DFT results

near-interface In vacancy at Al₂O₃ on cation-terminated In₀.₅Ga₀.₅As(001), 0.3 Å into the In0.5Ga0.5As from interface 2, the lower cation-terminated (001) face of In0.5Ga0.5As against Al2O3, at a site bonded to 2 As + 3 O by HISS (remark: one site in one model; one charge is only metastable; includes a wider rearrangement of the stack; not converged with the cell's size; the same calculation in HSE06 missed its lab check) => -1/-2 CTL relative to the In₀.₅Ga₀.₅As VBM 1.67 eV, -1/-3 CTL relative to the In₀.₅Ga₀.₅As VBM 1.33 eV